[r²SCAN] V2CoRu (P4/mmm, tetragonal) (remark: doubtful: the cells may be in different spin or electronic states, so their differences needn't come from the stated change): alloy formation enthalpy from the Pm-3m parent compounds VRu and VCo = -17.70 meV/atom
[GGA-PBEsol] V4CoRu3 (Im-3m, cubic): alloy formation enthalpy from the Pm-3m parent compounds VRu and VCo = -1.230 meV/atom, Voigt-Reuss-Hill Poisson ratio ν_VRH = 0.351, polycrystalline longitudinal sound velocity = 6.383 km/s, transverse wave speed c_T in a polycrystalline solid = 3.061 km/s, Debye temperature (elastic) = 437.8 K
[RPA@PBEsol] V4Co3Ru (Im-3m, cubic) (remark: doubtful: it includes the strain energy of another functional's geometry): alloy formation enthalpy from the Pm-3m parent compounds VRu and VCo = 9.298 meV/atom